| compound | system | functional | remark | attacked-As Bader charge [e] | Bader charge on the leaving Se atom [e] |
|---|---|---|---|---|---|
| a-As2Se3 | reaction As-Se + H2 → As-H + H-Se of one molecule with one As-Se bond, before the molecule arrives, at one 2.67 Å bond selected for its low-energy transition state, attacked As coordinated to 3 Se, leaving Se to 2 As at 108° to that bond | r2SCAN+rVV10 | a learned potential made the glass | 0.57 | -0.43 |